monoclinic SiS3 (space group Cm) by r2SCAN+rVV10 -> total magnetic moment per atom 0.00 μB/atom
monoclinic Cd7CoCr22S40 (space group Cm) by DFT-r2SCAN -> maximum local magnetic moment 3.24 μ_B, magnetic polarization J 0.57 T, energy of the lowest non-ferromagnetic order relative to the ferromagnetic state -21.6 meV per magnetic atom
hexagonal Nb2MnFe3 (space group P63/mmc), double counting: fixed, bands: pbesol, kelvin: 600 by PBEsol+DMFT at 600 K with a fixed double counting, paramagnetic -> paramagnetic DMFT band gap 0.0 eV, correlation-induced mass enhancement calculated with DMFT 1.87, Sommerfeld coefficient γ per formula unit from DMFT 52.1 mJ/(mol K²), maximum single-axis long-lived local moment of the paramagnetic phase from DMFT 0.93 μ_B, largest equal-time local moment along one axis in DMFT 2.32 μ_B
tetragonal AgMn2InTe4 (space group I-42m) by r2SCAN+rVV10 -> volume 32.0 Å³/atom
Ca2CdO3 (space group I4/mmm) by DFT-HSE06 -> calculated VBM–CBM gap 3.05 eV
BaPbO3 (space group Imma) by DFT-r2SCAN -> modulus of rigidity 41 GPa, elastic modulus 109 GPa
MgScHfTiO6 (space group R3) by DFT-r2SCAN -> volume 11.2 Å³/atom
ScRuTe3 (space group P21/m), no spin by r2SCAN+rVV10 -> volume 26.1 Å³/atom
triclinic FePb2Sb (space group P-1) by r2SCAN+rVV10 -> volume 27.5 Å³/atom
triclinic RbB2F7 (space group P1) by DFT-r2SCAN -> formation enthalpy -3.14 eV atom⁻¹
tetragonal Rb3RhO2 (space group P41212) by DFT-r2SCAN (remark: the magnetic order is undecided) -> maximum local magnetic moment 1.06 μ_B, magnetic polarization J 0.15 T, energy of the lowest non-ferromagnetic order relative to the ferromagnetic state 1 meV per magnetic atom
monoclinic In3NbS6 (space group P21/m) by r2SCAN+rVV10 -> formation enthalpy -0.91 eV atom⁻¹
trigonal CsRb2AgO(NO3)F (space group P321), no spin by DFT-r2SCAN -> volume 20.7 Å³/atom
triclinic Al2MoTe4 (space group P-1) by r2SCAN+rVV10 -> formation enthalpy -0.44 eV atom⁻¹
TaO2(NO3) (space group P-1) by r2SCAN+rVV10 -> total magnetic moment per atom 0.00 μB/atom
triclinic Li2SrCr2Se5 (space group P1) by DFT-r2SCAN (remark: the magnetic order is undecided) -> total magnetic moment per atom 0.60 μB/atom